Calculations on gaseous GeH(CF3) (name: hydrido(trifluoromethyl)germanium) with ωB97M-V//ωB97X-D3(BJ) yield a Ge 4p share of the extra electron's orbital in the relaxed anion of 95 % and a root-mean-square radius of the extra electron's orbital in the relaxed anion of 1.9 Å.

With ωB97M-V//ωB97X-D3(BJ), we obtain for gaseous GeEt2 (name: diethylgermanium) a Ge 4p share of the extra electron's orbital in the relaxed anion of 94 %, a H 1s share of the extra electron's orbital in the relaxed anion of 5 % and a root-mean-square radius of the extra electron's orbital in the relaxed anion of 2.1 Å.

With ωB97M-V//ωB97X-D3(BJ), we obtain for gaseous GeH2(NMe2) (name: (dimethylamido)dihydridogermanium) a Ge 4p share of the extra electron's orbital in the relaxed anion of 64 %, a Ge 4s share of the extra electron's orbital in the relaxed anion of 19 %, a H 1s share of the extra electron's orbital in the relaxed anion of 12 % and a root-mean-square radius of the extra electron's orbital in the relaxed anion of 1.8 Å.

Calculations on gaseous GeCl2(PMe3) (name: dichloro(trimethylphosphine)germanium) with ωB97M-V//ωB97X-D3(BJ) yield a Ge 4p share of the extra electron's orbital in the relaxed anion of 81 %, a Cl 3p share of the extra electron's orbital in the relaxed anion of 9 % and a root-mean-square radius of the extra electron's orbital in the relaxed anion of 2.0 Å.